At the PET-OMat-S (machine-learned potential) level, TiAl3-type Pd₃In (I4/mmm, #139) (uniaxially strained by -3% along [100]) shows an E(ε) − E(0) of 3.821 meV per atom and a uniaxial tensile stress (negative in compression) of -2.466 GPa.

At the PBEsol level, LiMoPO (Pmma) (-2.4% biaxial strain in the (100) plane) shows an E(ε) − E(0) of 10.15 meV per atom and a ⟨σ∥⟩ (tension positive) of -4.888 GPa.

According to vdW-DF2, the bismuth bromide BiBr₃ (P2₁/c, #14) (uniaxially strained by +1% along [010]) has an E(ε) − E(0) of 0.221 meV per atom and a uniaxial tensile stress (negative in compression) of 0.190 GPa.

At the PBEsol level, UNi5 (F-43m) (+3% biaxial strain in the (111) plane) shows an E(ε) − E(0) of 22.68 meV per atom and a ⟨σ∥⟩ (tension positive) of 9.379 GPa.

According to N12, Sr2Zn2As3 (C2/m) (-2.4% biaxial strain in the (001) plane) has an E(ε) − E(0) of 9.832 meV per atom and a ⟨σ∥⟩ (tension positive) of -2.731 GPa.

According to PBEsol, M'-YTaO₄ (P2/c, #13) (+1.2% [100]/[010] shear strain) has an E(ε) − E(0) of 0.397 meV per atom and a τ of 0.876 GPa.

According to PBEsol, Hf₂SnGeO₈ (I4̄m2, #119) (+2.25% [110]/[001] shear strain) has an E(ε) − E(0) of 1.261 meV per atom and a τ of 1.478 GPa.

According to PET-OMat-S (machine-learned potential), the niobium chromium carbide NbCr₃C₄ (Pm3̄m, #221) (ε_biax = -1% in the (001) plane) has an E(ε) − E(0) of 2.629 meV per atom and a ⟨σ∥⟩ (tension positive) of -4.554 GPa.

According to PET-OMat-S (machine-learned potential), In₂Al₆AsPSb₆ (Cm, #8) (under biaxial strain of -4.5% in the (001) plane, other dimensions fixed) has an E(ε) − E(0) of 48.92 meV per atom and a ⟨σ∥⟩ (tension positive) of -6.410 GPa.

At the PET-MAD-S 1.6+D3(BJ) (machine-learned potential) level, the aluminum gallium niobium oxide AlGaNb₂O₈ (Cm, #8) (uniaxially strained by +0.5% along [001]) shows an E(ε) − E(0) of 0.201 meV per atom and a uniaxial tensile stress (negative in compression) of 1.085 GPa.

According to PBEsol, the copper hafnium telluride Cu₂HfTe₃ (C2/m, #12) (uniaxially strained by -2.4% along [100]) has an E(ε) − E(0) of 3.716 meV per atom and a uniaxial tensile stress (negative in compression) of -2.062 GPa.

At the r2SCAN+D3(BJ) level, the strontium bismuth oxide SrBi₂O₄ (C2/m, #12) (ε_biax = -3% in the (100) plane) shows an E(ε) − E(0) of 10.18 meV per atom and a ⟨σ∥⟩ (tension positive) of -2.870 GPa.

At the PET-OMat-S (machine-learned potential) level, Li₈Cu intermetallic (I4/mmm, #139) (ε_biax = +1% in the (100) plane) shows an E(ε) − E(0) of 0.348 meV per atom and a ⟨σ∥⟩ (tension positive) of 0.327 GPa.

At the PET-OMAD-S (machine-learned potential) level, HfTa₄W₅ intermetallic (P4/mmm, #123) (+1.2% [100]/[001] shear strain) shows an E(ε) − E(0) of 0.409 meV per atom and a τ of 0.653 GPa.

At the CHGNet 0.3.0 (machine-learned potential) level, B20 MnSi (P213) (+1% biaxial strain in the (110) plane) shows an E(ε) − E(0) of 0.967 meV per atom and a ⟨σ∥⟩ (tension positive) of 1.171 GPa.

At the r2SCAN+D3(BJ) level, the gold chloride AuCl₃ (P2₁/c, #14) (ε_biax = +2% in the (001) plane) shows an E(ε) − E(0) of 0.644 meV per atom and a ⟨σ∥⟩ (tension positive) of 0.283 GPa.

At the PBEsol level, NaLiV2Se3S (C2/m) (-1.5% biaxial strain in the (001) plane) shows an E(ε) − E(0) of 3.844 meV per atom and a ⟨σ∥⟩ (tension positive) of -2.516 GPa.

At the PET-OMat-S (machine-learned potential) level, Li2MnSiSe4 (I-42m) (+0.75% biaxial strain in the (001) plane) shows an E(ε) − E(0) of 0.509 meV per atom and a ⟨σ∥⟩ (tension positive) of 0.460 GPa.

At the GFN1-xTB (tight binding) level, Sn4SiCGe4 (P1) (-1% biaxial strain in the (001) plane) shows an E(ε) − E(0) of 1.699 meV per atom and a ⟨σ∥⟩ (tension positive) of -1.161 GPa.

At the mBEEF level, the manganese germanide Mn₃Ge (Pm3̄m, #221) (+1.5% [001]/[110] shear strain) (remark: doubtful) shows an E(ε) − E(0) of 0.511 meV per atom and a τ of 1.240 GPa.

According to PET-OMAD-S (machine-learned potential), the tungsten molybdenum tantalum oxide WMo₂TaO₈ (P2/m, #10) (+1.12% [100]/[001] shear strain) has an E(ε) − E(0) of 1.399 meV per atom and a τ of 3.505 GPa.

According to vdW-DF-cx, NaHCl₂ (Pnnm, #58) (uniaxially strained by +1.5% along [010]) has an E(ε) − E(0) of 0.278 meV per atom and a uniaxial tensile stress (negative in compression) of 0.297 GPa.

At the EAM (force field) level, TiCo₅ intermetallic (Cm, #8) (ε_biax = -0.75% in the (010) plane) shows an E(ε) − E(0) of 0.628 meV per atom and a ⟨σ∥⟩ (tension positive) of -1.047 GPa.

At the PET-MAD-S 1.6 (machine-learned potential) level, ScCuPb intermetallic (P6̄2m, #189) (under biaxial strain of +1.6% in the (101̄0) plane, other dimensions fixed) shows an E(ε) − E(0) of 6.292 meV per atom and a ⟨σ∥⟩ (tension positive) of 3.086 GPa.